Compound	Symmetry	Method	Result
Hg<sub>8</sub>Te	P4/m, no. 83	r2SCAN+rVV10, for the best-conducting or the mean polarisation	lowest plasmon energy (best-conducting or mean polarization) 9.83 eV
In<sub>6</sub>O<sub>12</sub>SbZn	R-3, no. 148	r²SCAN	shear modulus of elasticity 58 GPa; elastic modulus 153 GPa